ordered Ta0.5Nb0.5W3 [P4/mmm] | DFT (PBEsol) | shear modulus (VRH average) 129.1 GPa | VRH-averaged elastic modulus E 337.6 GPa | C11 456.2 GPa | C12 222.4 GPa | C13 195.6 GPa | C33 486.3 GPa